Formula	System	Theory	Remark	Change in conduction band offset at the top electrode relative to the stoichiometric interface [eV]
orthorhombic (Pca2_1) ZrO₂(001) ferroelectric capacitor with W(110) electrodes at zero bias	8 cation planes thick, bcc W strained to fit the film, abrupt single-domain model, polarization counted from cubic fluorite, with 1/2 O removed and 1/2 F added for each outermost cation at its top interface, polarized toward the top interface	PBEsol on r2SCAN+rVV10 geometries	not checked against measurements	-0.37